At the DFT-r2SCAN level, Gd2GeO4(CO3) [P-1] shows a 4p-projected electron count per Ge site in the occupied bands of 1.0, a barycentre of the filled part of the Ge 4p band referenced to the valence band edge E_v of -4.14 eV, a 2p-projected electron count per C site in the occupied bands of 1.4, a barycentre of the filled part of the C 2p band referenced to the valence band edge E_v of -6.01 eV, a 2p-projected electron count per O site in the occupied bands of 4.9 and a barycentre of the filled part of the O 2p band referenced to the valence band edge E_v of -2.68 eV.

According to DFT-r2SCAN, CuPt2La2 [Immm] has a 5d-projected electron count per La site in the occupied bands of 2.2, a DOS-weighted average of E − E_F over occupied La 5d states of -2.68 eV, a 4f-projected electron count per La site in the occupied bands of 0.2, a DOS-weighted average of E − E_F over occupied La 4f states of -2.53 eV, a 5d-projected electron count per Pt site in the occupied bands of 8.9 and a DOS-weighted average of E − E_F over occupied Pt 5d states of -3.58 eV.

According to r²SCAN+rVV10, HfRb2CsBr8 [P2/m] has a 5p-projected electron count per Cs site in the occupied bands of 6.0, a DOS-weighted average of E − E_F over occupied Cs 5p states of -7.85 eV, a 4p-projected electron count per Rb site in the occupied bands of 6.0, a DOS-weighted average of E − E_F over occupied Rb 4p states of -10.22 eV, a 5d-projected electron count per Hf site in the occupied bands of 2.5 and a 4p-projected electron count per Br site in the occupied bands of 5.4.

At the DFT-r2SCAN level, CrSmGe3 [P63/mmc] shows a 4p-projected electron count per Ge site in the occupied bands of 2.8 and a DOS-weighted average of E − E_F over occupied Ge 4p states of -3.76 eV.

According to r²SCAN+rVV10, Cs2SnS3 [C2/m] has a 5p-projected electron count per Cs site in the occupied bands of 6.0, a barycentre of the filled part of the Cs 5p band referenced to the valence band edge E_v of -7.26 eV, a 5s-projected electron count per Sn site in the occupied bands of 1.2, a barycentre of the filled part of the Sn 5s band referenced to the valence band edge E_v of -7.70 eV, a 5p-projected electron count per Sn site in the occupied bands of 2.0 and a 3p-projected electron count per S site in the occupied bands of 4.9.

According to r²SCAN+rVV10, RbAgRuBr6 [C2] has a 4p-projected electron count per Rb site in the occupied bands of 6.0, a barycentre of the filled part of the Rb 4p band referenced to the valence band edge E_v of -10.19 eV, a 4d-projected electron count per Ag site in the occupied bands of 9.9, a barycentre of the filled part of the Ag 4d band referenced to the valence band edge E_v of -2.30 eV, a 4d-projected electron count per Ru site in the occupied bands of 6.5 and a barycentre of the filled part of the Ru 4d band referenced to the valence band edge E_v of -3.11 eV.

According to DFT-r2SCAN, Sc4RuCu2In [R-3m] has a 3d-projected electron count per Sc site in the occupied bands of 1.9, a DOS-weighted average of E − E_F over occupied Sc 3d states of -1.94 eV, a 4d-projected electron count per Ru site in the occupied bands of 7.6, a DOS-weighted average of E − E_F over occupied Ru 4d states of -2.14 eV, a 3d-projected electron count per Cu site in the occupied bands of 9.7 and a DOS-weighted average of E − E_F over occupied Cu 3d states of -3.20 eV.

According to r²SCAN+rVV10, C8H20N6O4S2 [P-1] has a 2p-projected electron count per C site in the occupied bands of 2.5, a barycentre of the filled part of the C 2p band referenced to the valence band edge E_v of -5.40 eV, a 1s-projected electron count per H site in the occupied bands of 0.6, a barycentre of the filled part of the H 1s band referenced to the valence band edge E_v of -6.89 eV, a 2p-projected electron count per O site in the occupied bands of 4.7 and a barycentre of the filled part of the O 2p band referenced to the valence band edge E_v of -3.63 eV.

According to DFT-r2SCAN, Al2InPd3Y3 [Amm2] has a 5p-projected electron count per In site in the occupied bands of 2.3, a DOS-weighted average of E − E_F over occupied In 5p states of -2.47 eV, a 3p-projected electron count per Al site in the occupied bands of 2.3 and a DOS-weighted average of E − E_F over occupied Al 3p states of -2.53 eV.

According to DFT-r2SCAN, Ni2TiGa [P63/mmc] has a 4p-projected electron count per Ga site in the occupied bands of 2.7 and a DOS-weighted average of E − E_F over occupied Ga 4p states of -3.30 eV.

At the DFT-r2SCAN level, Sn3AgBa [I4mm] shows a 5p-projected electron count per Ba site in the occupied bands of 6.0, a DOS-weighted average of E − E_F over occupied Ba 5p states of -14.38 eV, a 4d-projected electron count per Ag site in the occupied bands of 9.8, a DOS-weighted average of E − E_F over occupied Ag 4d states of -5.43 eV, a 5s-projected electron count per Sn site in the occupied bands of 1.6 and a DOS-weighted average of E − E_F over occupied Sn 5s states of -7.28 eV.

At the DFT-r2SCAN level, ZrY2LaN4 [P2/m] shows a 5d-projected electron count per La site in the occupied bands of 1.6, a DOS-weighted average of E − E_F over occupied La 5d states of -3.44 eV, a 4f-projected electron count per La site in the occupied bands of 0.2, a DOS-weighted average of E − E_F over occupied La 4f states of -2.74 eV, a 4d-projected electron count per Y site in the occupied bands of 1.5 and a DOS-weighted average of E − E_F over occupied Y 4d states of -3.28 eV.

At the DFT-r2SCAN level, Ga3Lu5O [I4/mcm] shows a 4p-projected electron count per Ga site in the occupied bands of 2.6, a DOS-weighted average of E − E_F over occupied Ga 4p states of -1.89 eV, a 2p-projected electron count per O site in the occupied bands of 4.8 and a DOS-weighted average of E − E_F over occupied O 2p states of -6.17 eV.

According to DFT-r2SCAN, VThO4Br [C2/m] has a 6d-projected electron count per Th site in the occupied bands of 1.4, a barycentre of the filled part of the Th 6d band referenced to the valence band edge E_v of -3.98 eV, a 5f-projected electron count per Th site in the occupied bands of 0.6, a barycentre of the filled part of the Th 5f band referenced to the valence band edge E_v of -2.96 eV, a 3d-projected electron count per V site in the occupied bands of 2.9 and a barycentre of the filled part of the V 3d band referenced to the valence band edge E_v of -4.48 eV.

At the DFT-r2SCAN level, HfSr2O4 [I41/acd] shows a 5d-projected electron count per Hf site in the occupied bands of 1.8, a barycentre of the filled part of the Hf 5d band referenced to the valence band edge E_v of -2.68 eV, a 2p-projected electron count per O site in the occupied bands of 5.2 and a barycentre of the filled part of the O 2p band referenced to the valence band edge E_v of -1.44 eV.

At the DFT-r2SCAN level, Ag3NaF4 [Pmmn] shows a 4d-projected electron count per Ag site in the occupied bands of 9.9, a barycentre of the filled part of the Ag 4d band referenced to the valence band edge E_v of -1.60 eV, a 2p-projected electron count per F site in the occupied bands of 5.7 and a barycentre of the filled part of the F 2p band referenced to the valence band edge E_v of -3.99 eV.

According to DFT-r2SCAN, GaNi2Ge [P21] has a 3d-projected electron count per Ni site in the occupied bands of 8.9, a DOS-weighted average of E − E_F over occupied Ni 3d states of -2.51 eV, a 4s-projected electron count per Ga site in the occupied bands of 1.2, a DOS-weighted average of E − E_F over occupied Ga 4s states of -7.54 eV, a 4p-projected electron count per Ga site in the occupied bands of 2.4 and a DOS-weighted average of E − E_F over occupied Ga 4p states of -5.00 eV.

According to DFT-r2SCAN, AgSiBO4 [I-4] has a 2p-projected electron count per O site in the occupied bands of 5.1 and a barycentre of the filled part of the O 2p band referenced to the valence band edge E_v of -4.34 eV.

According to DFT-r2SCAN, ScNi3CuB [P6/mmm] has a 3d-projected electron count per Sc site in the occupied bands of 1.8, a DOS-weighted average of E − E_F over occupied Sc 3d states of -2.59 eV, a 3d-projected electron count per Ni site in the occupied bands of 8.8, a DOS-weighted average of E − E_F over occupied Ni 3d states of -2.41 eV, a 3d-projected electron count per Cu site in the occupied bands of 9.7 and a DOS-weighted average of E − E_F over occupied Cu 3d states of -3.20 eV.

According to DFT-r2SCAN, CuIr2Ca8 [Cm] has a 5d-projected electron count per Ir site in the occupied bands of 8.9, a DOS-weighted average of E − E_F over occupied Ir 5d states of -1.93 eV, a 3d-projected electron count per Cu site in the occupied bands of 9.9 and a DOS-weighted average of E − E_F over occupied Cu 3d states of -2.66 eV.

At the DFT-r2SCAN level, La4RhSi3 [Pmm2] shows a 3p-projected electron count per Si site in the occupied bands of 2.8 and a DOS-weighted average of E − E_F over occupied Si 3p states of -2.58 eV.

At the DFT-r2SCAN level, TaGaBa2O6 [R-3m] shows a 5p-projected electron count per Ba site in the occupied bands of 5.9, a barycentre of the filled part of the Ba 5p band referenced to the valence band edge E_v of -10.41 eV, a 4s-projected electron count per Ga site in the occupied bands of 0.5, a barycentre of the filled part of the Ga 4s band referenced to the valence band edge E_v of -6.04 eV, a 4p-projected electron count per Ga site in the occupied bands of 0.8 and a barycentre of the filled part of the Ga 4p band referenced to the valence band edge E_v of -3.67 eV.

At the r²SCAN+rVV10 level, HfDy3Tl3S8 [R-3m] shows a 6s-projected electron count per Tl site in the occupied bands of 1.9, a barycentre of the filled part of the Tl 6s band referenced to the valence band edge E_v of -4.45 eV, a 6p-projected electron count per Tl site in the occupied bands of 0.9, a 5d-projected electron count per Dy site in the occupied bands of 1.8, a 5d-projected electron count per Hf site in the occupied bands of 2.5 and a 3p-projected electron count per S site in the occupied bands of 4.7.

At the DFT-r2SCAN level, BiGaPd2Hf2 [I-42d] shows a 4p-projected electron count per Ga site in the occupied bands of 2.6, a barycentre of the filled part of the Ga 4p band referenced to the valence band edge E_v of -2.18 eV, a 6s-projected electron count per Bi site in the occupied bands of 1.6, a barycentre of the filled part of the Bi 6s band referenced to the valence band edge E_v of -11.89 eV, a 6p-projected electron count per Bi site in the occupied bands of 3.6 and a barycentre of the filled part of the Bi 6p band referenced to the valence band edge E_v of -3.57 eV.

At the r²SCAN+U level, Fe2(HPO3)F2 [Pnma] shows a 3d-projected electron count per Fe site in the occupied bands of 6.1, a barycentre of the filled part of the Fe 3d band referenced to the valence band edge E_v of -3.35 eV, a 1s-projected electron count per H site in the occupied bands of 1.0, a barycentre of the filled part of the H 1s band referenced to the valence band edge E_v of -5.81 eV, a 3p-projected electron count per P site in the occupied bands of 1.5 and a barycentre of the filled part of the P 3p band referenced to the valence band edge E_v of -7.11 eV.

At the DFT-r2SCAN level, Y15LuO24 [C2] shows a 2p-projected electron count per O site in the occupied bands of 4.9 and a barycentre of the filled part of the O 2p band referenced to the valence band edge E_v of -1.44 eV.

At the DFT-r2SCAN level, W3HfRb2O12 [R-3m] shows a 4p-projected electron count per Rb site in the occupied bands of 6.0, a barycentre of the filled part of the Rb 4p band referenced to the valence band edge E_v of -9.07 eV, a 5d-projected electron count per Hf site in the occupied bands of 1.7, a barycentre of the filled part of the Hf 5d band referenced to the valence band edge E_v of -2.76 eV, a 5d-projected electron count per W site in the occupied bands of 3.0 and a barycentre of the filled part of the W 5d band referenced to the valence band edge E_v of -4.13 eV.

According to DFT-r2SCAN, HfRh2Sr4O9 [P321] has a 4d-projected electron count per Rh site in the occupied bands of 7.3, a barycentre of the filled part of the Rh 4d band referenced to the valence band edge E_v of -2.60 eV, a 5d-projected electron count per Hf site in the occupied bands of 1.8, a barycentre of the filled part of the Hf 5d band referenced to the valence band edge E_v of -4.26 eV, a 2p-projected electron count per O site in the occupied bands of 5.1 and a barycentre of the filled part of the O 2p band referenced to the valence band edge E_v of -3.53 eV.

At the r²SCAN+rVV10 level, CdRbSbBr6 [P312] shows a 5p-projected electron count per Sb site in the occupied bands of 2.1, a 4p-projected electron count per Br site in the occupied bands of 5.5 and a barycentre of the filled part of the Br 4p band referenced to the valence band edge E_v of -1.82 eV.

According to DFT-r2SCAN, HfLuH4 [P4/mmm] has a 1s-projected electron count per H site in the occupied bands of 1.1 and a DOS-weighted average of E − E_F over occupied H 1s states of -6.54 eV.

According to r²SCAN+rVV10, SnLiRbSe2 [C2/m] has a 4p-projected electron count per Rb site in the occupied bands of 6.0, a barycentre of the filled part of the Rb 4p band referenced to the valence band edge E_v of -11.15 eV, a 5s-projected electron count per Sn site in the occupied bands of 1.7, a barycentre of the filled part of the Sn 5s band referenced to the valence band edge E_v of -5.82 eV, a 5p-projected electron count per Sn site in the occupied bands of 2.1 and a 4p-projected electron count per Se site in the occupied bands of 4.9.

According to DFT-r2SCAN, MgCu2O4 [I41/a] has a 3d-projected electron count per Cu site in the occupied bands of 9.0, a barycentre of the filled part of the Cu 3d band referenced to the valence band edge E_v of -3.01 eV, a 2p-projected electron count per O site in the occupied bands of 5.0 and a barycentre of the filled part of the O 2p band referenced to the valence band edge E_v of -2.77 eV.